compound  case  theory  remark  result
the reaction SiClN(CH3)2* → SiN(CH3)2* + Cl* on Si-terminated TaSi2(10-12)  -  harmonic transition-state theory on optB88-vdW//rev-vdW-DF2  the same calculation in rev-vdW-DF2 missed its lab check on barriers  log₁₀ of the forward rate constant kf (s⁻¹) at 200 °C 6.5; log₁₀ of the forward rate constant kf (s⁻¹) at 300 °C 7.8; log₁₀ of the forward rate constant kf (s⁻¹) at 400 °C 8.6; log10 of the reverse rate constant in s⁻¹ at 300 °C, per site at unit coverages 5.6
reaction Ir(C2H4)2(acac)* → Ir(CH3C(O)CC(CH3)O)(C2H4)2* + H* on Ir(211)  acac: acetylacetonate  harmonic transition-state theory on RPBE//rev-vdW-DF2  it probably has a faster way to split  log₁₀ of the forward rate constant kf (s⁻¹) at 200 °C 8.8; log₁₀ of the forward rate constant kf (s⁻¹) at 300 °C 9.8; log₁₀ of the forward rate constant kf (s⁻¹) at 400 °C 10.5; log10 of the reverse rate constant in s⁻¹ at 300 °C, per site at unit coverages -4.3; log10 of the reactive sticking probability at 300 °C -6.1
the reaction MoN(CO)3* → Mo(CO)3* + N* on Mo/N-terminated β-Mo2N(001)  -  harmonic transition-state theory on r²SCAN+rVV10//rev-vdW-DF2  the same calculation in rev-vdW-DF2 missed its lab check on barriers  log₁₀ of the forward rate constant kf (s⁻¹) at 200 °C 8.6; log₁₀ of the forward rate constant kf (s⁻¹) at 300 °C 9.4; log₁₀ of the forward rate constant kf (s⁻¹) at 400 °C 10.0; log10 of the reverse rate constant in s⁻¹ at 300 °C, per site at unit coverages 7.8
Ta(CH3)NCl2* + CH3* formation from Ta(CH3)2NCl2* on the (10-11) plane of ε-TaN with a terminating N layer  -  harmonic transition-state theory on RPBE//rev-vdW-DF2  -  log₁₀ of the forward rate constant kf (s⁻¹) at 200 °C 9.8; log₁₀ of the forward rate constant kf (s⁻¹) at 300 °C 10.4; log₁₀ of the forward rate constant kf (s⁻¹) at 400 °C 10.9; log10 of the reverse rate constant in s⁻¹ at 300 °C, per site at unit coverages -1.1